DFT results

Compound  Space group  System  Theory  V/N [A^3/atom]
RuPSe  P21/c  at a pressure of 9 GPa  PET-MAD-S 1.6 (machine-learned potential)  15.6